HSE06+BSE run on SrCaSn2O6 (Imm2) finished: refractive index at 589 nm with excitons = 2.046
G0W0+BSE run on TeO₃ (tellurium trioxide) (R3̄c, no. 167), under uniaxial strain of -0.8% in the [0001] direction finished: refractive index at 589 nm with excitons = 2.070
G0W0+BSE run on Mg₂ZnO₃ (P6̄m2, no. 187), (0001) in-plane biaxial strain of -1% finished: refractive index at 589 nm with excitons = 1.835
HSE06+BSE run on GaAl₃N₄ (R3̄m, no. 166) finished: refractive index at 589 nm with excitons = 2.366
HSE06+BSE run on MgZnSe2 (P3m1), at 4.5 GPa finished: refractive index at 589 nm with excitons = 2.632
G0W0+BSE run on SrAl2S4 (I422), +1.6% biaxial strain in the (110) plane finished: refractive index at 589 nm with excitons = 2.201
HSE06+BSE run on Al₂Ge₂O₇ (C2/m, no. 12) finished: refractive index at 589 nm with excitons = 1.859
G0W0+BSE run on NaHS (sodium hydrosulfide) (P2₁/m, no. 11) finished: refractive index at 589 nm with excitons = 1.902
HSE06+BSE run on Mg₃ZnSn₂O₈ (R3̄m, no. 166) finished: refractive index at 589 nm with excitons = 2.024
G0W0+BSE run on ZnHfN2 (P3m1), at 5 GPa finished: refractive index at 589 nm with excitons = 2.891
HSE06+BSE run on KLiZnS₂ (I4̄m2, no. 119) finished: refractive index at 589 nm with excitons = 2.303
HSE06+BSE run on NaBiHf2O6 (R3), +3% uniaxial strain along [11-20], other dimensions held finished: refractive index at 589 nm with excitons = 2.318